Simulation summary

O vacancy near the SiO₂/4H-SiC(11̄00) interface, at a depth of 0.3 Å in amorphous SiO₂ from interface 2, 2-fold coordinated by Si
functional: DFT (r2SCAN)
remark: one site in one model; shallow levels aren't counted
stable charge state across the 4H-SiC band gap: 0.00 e